r²SCAN gives alpha-NbO5P (at 600 K) a lattice thermal conductivity (kL) of 4.7 W/m-K, an isotope-pure lattice thermal conductivity (LTC) of 4.7 W/m-K, a lattice thermal conductivity at a crystallite size of 100 nm of 3.9 W/m-K, a lattice thermal diffusivity of 1.6 mm²/s, a constant-volume heat capacity of 2.96 MJ/(m³ K) and a specific-heat-weighted anharmonic phonon linewidth in percent of frequency of 3.1. r2SCAN+U predicts that triclinic SrVO3 (strontium vanadium oxide) [P-1] (at 300 K) has a phonon frequency below which 50% of the heat is carried of 63 cm^-1 and a phonon frequency below which 90% of the heat is carried of 497 cm^-1. r²SCAN predicts that orthorhombic C2LaNaO6 [Pmc21] has an index of refraction for a-polarized light of 1.755, a nb of 1.737 and a refractive index for light polarized along the c axis of 1.623. r2SCAN+rVV10 and r2SCAN gives cubic Ba-Sr-Au-Bi compound BaSrAuBi [F-43m] a frequency of the strongest IR mode of 93 cm^-1, an integrated intensity of the strongest infrared absorption band of 648 km/mol, a total infrared intensity of 688 km/mol and a wavenumber of the highest-lying longitudinal polar phonon of 115 cm^-1.